{"formula": "SnGe2", "sg": "I-4m2", "case": "(100) facet, 8.4 Å film with H-terminated surfaces", "xc": "r2SCAN meta-GGA", "surface formation energy with respect to the bulk and H2 molecules [J m-2]": 0.373}
{"formula": "SnGe3", "sg": "C2", "case": "(100) facet, 16.7 Å film with H-terminated surfaces", "xc": "DFT (PBEsol)", "surface formation energy with respect to the bulk and H2 molecules [J m-2]": 0.373}
{"formula": "GeSi5", "sg": "R32", "case": "(0001) facet, 12.7 Å film with H-terminated surfaces", "xc": "DFT (PBEsol)", "surface formation energy with respect to the bulk and H2 molecules [J m-2]": 0.187}
{"formula": "diamond cubic silicon", "case": "(311) facet, 6.6 Å film with H-terminated surfaces", "xc": "r2SCAN meta-GGA", "surface formation energy with respect to the bulk and H2 molecules [J m-2]": 0.379}
{"formula": "Ge5Si", "sg": "P21/m", "case": "(010) facet, 8.0 Å film with H-terminated surfaces", "xc": "DFT-LDA", "remark": "doubtful: it includes the strain energy of another functional's geometry", "surface formation energy with respect to the bulk and H2 molecules [J m-2]": 0.265}
{"formula": "4H-germanium", "case": "(10-11) facet, 7.6 Å film with H-terminated surfaces", "xc": "r2SCAN meta-GGA", "surface formation energy with respect to the bulk and H2 molecules [J m-2]": 0.434}
{"formula": "Ge2Si", "sg": "P2/m", "case": "(100) facet, 10.3 Å film with H-terminated surfaces", "xc": "r2SCAN meta-GGA", "surface formation energy with respect to the bulk and H2 molecules [J m-2]": 0.425}
{"formula": "GeSi3", "sg": "Pmmn", "case": "(001) facet, 16.4 Å film with H-terminated surfaces", "xc": "DFT (PBEsol)", "remark": "doubtful: the cell's symmetry or starting geometry may have kept it from a lower structure", "surface formation energy with respect to the bulk and H2 molecules [J m-2]": 0.563}
{"formula": "Sn2GeSi", "sg": "P-3m1", "case": "(10-10) facet, 14.6 Å film with H-terminated surfaces", "xc": "r²SCAN+SOC", "remark": "doubtful: it includes the strain energy of another functional's geometry", "surface formation energy with respect to the bulk and H2 molecules [J m-2]": 0.041}